Computed values

We ran r2SCAN+U on barbosalite (Fe3(PO4)2(OH)2) (300 K) and found that its lattice thermal conductivity within one 100 nm grain (a) is 3.0 W/(m K), its lattice thermal conductivity within one 100 nm grain (b) is 3.0 W/(m K) and its lattice thermal conductivity within one 100 nm grain (c) is 2.3 W/(m K).